compound, symmetry, system, method, remark, specific surface energy [J/m2]
geikielite (magnesium titanium trioxide), "R-3, no. 148", (10-17) surface, PBEsol, -, 1.09
Lu3Cu3Ga8 (001) surface, "Immm, no. 71", -, r2SCAN, -, 1.19
SrAl12 (411) surface, "I4/mmm, no. 139", -, r2SCAN, -, 0.91
PbBi16O19(SO3)7, P1, (001) surface, r2SCAN, perhaps lowered by a distortion, 0.37
magnesium carbodiimide (01-12) surface, "R-3m, no. 166", -, r2SCAN, -, 0.55
NbO2, P21/c, (011) surface, r2SCAN, -, 1.12
CaAl2Si2-type BaCd2As2 (20-21) surface, -, -, r²SCAN+rVV10, -, 0.67
GdFeO3-type NaPaO3 (121) surface, -, -, r²SCAN+rVV10, -, 1.23
Fe5Sn (001) surface, "Cmmm, no. 65", -, r2SCAN, -, 1.83
AgMg2GaTe4 (001) surface, "I-42m, no. 121", -, r2SCAN, -, 0.44
ZrRh3B (221) surface, "Pm-3m, no. 221", -, r²SCAN+rVV10, -, 2.68
PdP4F12 (310) surface, "I-43m, no. 217", -, r²SCAN+rVV10, -, 0.12
AcTiO3 (110) surface, "Pm-3m, no. 221", -, r²SCAN+rVV10, -, 1.45
tetraarsenic triselenide (100) surface, "Pnma, no. 62", -, r²SCAN+rVV10, -, 0.18
Cu2Al2Te3S (101) surface, "C2, no. 5", -, r²SCAN+rVV10, -, 0.55
ThHf3N5 (131) surface, "Cmcm, no. 63", -, r2SCAN, -, 1.65
ZrNbN2 (10-11) surface, "P6_3/mmc, no. 194", -, r2SCAN, -, 1.81
Y8Sc7InO24 (201) surface, "P-1, no. 2", -, r2SCAN, -, 1.39
MgZr(BO3)2, R-3, (10-17) surface, r2SCAN, -, 0.94
Ta4Nb2W3 (001) surface, "I4/mmm, no. 139", -, r2SCAN, -, 2.61
Sr2La8Si5CO26 (10-1) surface, "P1, no. 1", -, r2SCAN, -, 1.19
Y3Rh2Au3, P-62m, (11-21) surface, r2SCAN, -, 1.14
BiTa3O9, Pnma, (001) surface, r2SCAN, perhaps lowered by a distortion, 0.96
Cs2PbBr6 (331) surface, "Fm-3m, no. 225", -, r²SCAN+rVV10, -, 0.19